DFT results

Q: What does DFT (r2SCAN) give for Zn at the coincidence-lattice interface between Rh(111) and Si-terminated 3C-SiC(111) (most energetically favourable site, 1 impurity atom per 0.75 nm², cell matching 4:3, misorientation 30°, strain on SiC 0.7%/0.7%) (remark: an idealized interface, with no sites tried inside the SiC)?
A: The closest Zn-Rh separation at the solute atom is 2.62 Å, the closest Zn-C separation at the solute atom is 2.84 Å, the closest Zn-Si separation at the solute atom is 2.92 Å, the atoms-in-molecules (AIM) charge of the Zn solute atom is 0.51 e and the zinc solute atomic volume from Voronoi analysis is 14.2 Å³.